First-principles data

compound, space group, case, theory, surface energy σ [J m-2]
ULa2O6, "P-3m1, trigonal", "(11-20) face, 7.8 Å film", SevenNet-0 (machine-learned potential), 0.73